Computed values

Ru2Al3 (I4/mmm), dissolved Re, rich limits set by the pure elements or spontaneous vacancies, ignoring other compounds by r2SCAN (remark: this method missed its lab check) -> equilibrium activation energy for diffusion by the Ru vacancy mechanism, relative to its most stable site (Ru-rich limit) 6.87 eV, activation energy for Al-vacancy-mediated diffusion at equilibrium under Ru-rich conditions, referenced to the most stable site 2.91 eV, activation energy for Ru-vacancy-mediated diffusion at equilibrium under Al-rich conditions, referenced to the most stable site 3.56 eV, equilibrium activation energy for diffusion by the Al vacancy mechanism, relative to its most stable site (Al-rich limit) 5.99 eV